{"compound": "amorphous SiO2 with 4.1 Si-CH3 per nm²", "system": "surface Si atom (bonded to 4 O; 2.2 Å below the adsorbate-free surface's top heavy atom) beside reacted ClF3 (split into ClF (with no bond to the surface), CH3F (with CH3 from the slab, with no bond to the surface) and F (on Si)), coverage 0.69 per nm²", "method": "r2SCAN on r2SCAN+rVV10 geometries", "remark": "one small patch, and a learned potential made the glass; other products may be lower", "Bader charge of Si (ground state) [e]": 3.23, "Bader charge of Si (with the core hole, counting its charge) [e]": 3.49}